Calculated properties

Compound, Symmetry, Functional, Result
PdCs2I2Cl4, I4/mmm, r2SCAN+rVV10, "electrons per atom (filled shells, Cs 5p) 6.0; band centre from the valence band top (filled shells, Cs 5p) -7.01 eV; electrons per atom (filled shells, Pd 4d) 8.6; band centre from the valence band top (filled shells, Pd 4d) -2.57 eV; electrons per atom (filled shells, I 5p) 5.1; band centre from the valence band top (filled shells, I 5p) -1.57 eV"
cubic cesium silver indium chloride, -, r2SCAN+rVV10, "electrons per atom (filled shells, Cs 5p) 6.0; band centre from the valence band top (filled shells, Cs 5p) -6.79 eV; electrons per atom (filled shells, Ag 4d) 9.9; band centre from the valence band top (filled shells, Ag 4d) -1.89 eV; electrons per atom (filled shells, In 5s) 0.8; band centre from the valence band top (filled shells, In 5s) -7.04 eV"
Hf5NiSb3 (hafnium nickel antimonide), P63/mcm, r2SCAN, "electrons per atom (filled shells, Sb 5p) 3.5; band centre from the Fermi level (filled shells, Sb 5p) -4.07 eV"
Lu3Tl5 intermetallic, Cmcm, r2SCAN, "electrons per atom (filled shells, Tl 6p) 2.0; band centre from the Fermi level (filled shells, Tl 6p) -2.87 eV"
Y2W2O9, Pbcn, r2SCAN, "electrons per atom (filled shells, Y 4d) 1.2; band centre from the valence band top (filled shells, Y 4d) -2.36 eV; electrons per atom (filled shells, W 5d) 3.1; band centre from the valence band top (filled shells, W 5d) -4.79 eV; electrons per atom (filled shells, O 2p) 4.8; band centre from the valence band top (filled shells, O 2p) -2.70 eV"
NbCrGe (niobium chromium germanide), P-62m, r2SCAN, "electrons per atom (filled shells, Nb 4d) 4.3; band centre from the Fermi level (filled shells, Nb 4d) -2.44 eV; electrons per atom (filled shells, Cr 3d) 5.0; band centre from the Fermi level (filled shells, Cr 3d) -2.13 eV; electrons per atom (filled shells, Ge 4s) 1.3; band centre from the Fermi level (filled shells, Ge 4s) -9.77 eV"
La2ZrIr4Ga3 intermetallic, P-4m2, r2SCAN, "electrons per atom (filled shells, La 5d) 2.0; band centre from the Fermi level (filled shells, La 5d) -2.79 eV; electrons per atom (filled shells, La 4f) 0.2; band centre from the Fermi level (filled shells, La 4f) -1.99 eV; electrons per atom (filled shells, Zr 4d) 2.9; band centre from the Fermi level (filled shells, Zr 4d) -2.73 eV"
Ba4Hg3Tl, I4/mmm, r2SCAN, "electrons per atom (filled shells, Ba 5p) 6.0; band centre from the Fermi level (filled shells, Ba 5p) -14.30 eV; electrons per atom (filled shells, Hg 5d) 10; band centre from the Fermi level (filled shells, Hg 5d) -7.49 eV; electrons per atom (filled shells, Tl 6s) 1.8; band centre from the Fermi level (filled shells, Tl 6s) -6.33 eV"